DFT results

[harmonic transition-state theory on RPBE//rev-vdW-DF2] the reaction CH3CH2OH* → CH3CHOH* + H* on Ru(0001) precovered with 1.3 PhEt per nm², 1.59 nm² cell, PhEt: ethylbenzene (remark: the reactant is unbound in this method, so this means little): log10 of the forward rate constant in s⁻¹ (200 °C) = 0.6, log10 of the forward rate constant in s⁻¹ (300 °C) = 2.7, log10 of the forward rate constant in s⁻¹ (400 °C) = 4.2
[harmonic transition-state theory on rev-vdW-DF2] B–H bond scission in adsorbed BH to give adatoms on chlorine-precovered Mo(110) (8.9 Cl atoms/nm²), 1.12 nm² cell (remark: this method missed its lab check on clean surfaces' barriers; the barrier may be too high, as the path starts above the reactants' lowest state; the layer rearranges into a higher form than its reference, and a lower one may exist): log10 of the forward rate constant in s⁻¹ (200 °C) = 2.4, log10 of the forward rate constant in s⁻¹ (300 °C) = 4.2, log10 of the forward rate constant in s⁻¹ (400 °C) = 5.5